Calculated properties

Q: What does r²SCAN give for an extra sodium atom in a low-density model of amorphous SiO2 (in the +1 charge state, mean over the most stable site of each cell) (remark: this method missed its lab check; the glass is a bond-switching model)?
A: The distance between Na and the closest atom is 2.38 angstrom.

Q: What does r2SCAN molecular dynamics give for one impact of a neutral 25 eV Ar atom on Si(100)-2×1 fully covered by H-Si-Si-H dimers (incident along the normal, on a line that passes 0.35 Å from H 1.4 Å above the top and 0.28 Å from Si at the top, slab at 0 K) (remark: one trajectory, not a mean)?
A: The kinetic energy of the atoms remaining in or on the target in the last MD frame (420 fs) is 4.86 eV, the end-of-run PE gain (after 420 fs) is 13.22 eV and the energy extracted by the damping forces emulating the rest of the solid over the whole 420 fs run is 6.00 eV.

Q: What does rev-vdW-DF2//r2SCAN+rVV10 give for the reaction Hf* + 4 F* + 3 HCOOH(g) → Hf vacancy + HfF(HCOO)3(g) + 3 HF(g) at a top Hf atom (originally bonded to 6 F) on (100) HfF4 (1.52 nm² supercell) (remark: r2SCAN+rVV10 missed its lab check on which materials etch)?
A: The overall reaction energy per atom removed is 3.31 eV.

Q: What does rev-vdW-DF2 give for Ru(C2H4)Cl3 adsorbed on Ru(0001) (remark: some starts fell apart, so it may be short-lived)?
A: The net charge of the adsorbed species by Bader analysis is -1.23 e, the adsorption-induced work function shift Δφ for a surface area of 1.02 nm² per adsorbate is -0.51 eV and the largest harmonic frequency of the adsorbed species is 2964 cm-1.

Q: What does transition-state theory on HSE06-D3(BJ)//r2SCAN+rVV10 give for the reaction Ru(EtCp)* + H2 → RuH(EtCp)* + H* (with that H on an atom that held the fragment) on O-bound (ethylcyclopentadienyl)ruthenium fragment from the reaction of (EtCp)2Ru with surface O-H (byproduct EtCpH) on amorphous TiO2 having 4.1 OH per nm² (1.46 nm² supercell, gas pressure 10 Pa) (remark: not checked against measurements; includes a rearrangement of the surface; one patch of a glass that a learned potential made; the adsorbed molecule has a nearly broken bond)?
A: The Arrhenius activation energy Ea with the adsorbed state as initial state, T = 250 °C is 0.57 eV, the base-10 logarithm of the unimolecular rate constant from the adsorbed state in s⁻¹ at 250 °C is 7.5 and the log10 of forward reaction events per site per second at 250 °C, disregarding the reverse reaction is 0.4.

Q: What does r²SCAN give for an O atom (of a hydroxyl; neighbours In at 2.17 Å (which has 5 O), In at 2.32 Å (6 O), In at 2.43 Å (5 O); H at 0.977 Å; 0.98 Å from the defect) at an O vacancy holding two H (charge +2; as one H on metal and a hydroxyl; the missing O was bonded to 3 In; nearest metals In at 2.1 Å, In at 2.5 Å, Zn at 2.8 Å, In at 2.9 Å and Zn at 3.4 Å) in amorphous In-Ga-Zn oxide (In:Ga:Zn = 4:2:3) (remark: not checked against measurements; a learned potential made the glass; without the cell's charged background, about 0.2 eV higher per unit of positive charge; with the core hole its sign may differ)?
A: The initial-state O 1s core-level binding energy shift relative to the O average in the defect-free film is 1.01 eV and the O 1s BE shift (initial state only, same atom, defective minus pristine) is 1.48 eV.

Q: What does r2SCAN with semicore states give for an O atom (bonded to 1 In, 1 Ga and 2 Zn at 1.88 to 2.15 Å) in amorphous oxide with a metal composition of In:Ga:Zn = 2:3:1 (sample 1, generated by quenching, no defect introduced) (remark: such values missed their lab check; a learned potential made the glass)?
A: The ¹⁷O QCC (C_Q) is 3.11 MHz.

Q: What does rev-vdW-DF2 give for the reaction AlH(CH3)2Cl* + ScCl2* → AlH(CH3)Cl* + Sc(CH3)Cl2* on Al/Sc-terminated Al3Sc(111) (remark: this method missed its lab check; the saddle is only one stage's, and another may be higher; the barrier may be too low, as DFT didn't follow the whole path; DFT didn't follow the whole path)?
A: The transition-state energy relative to the separately adsorbed reactants is 0.36 eV.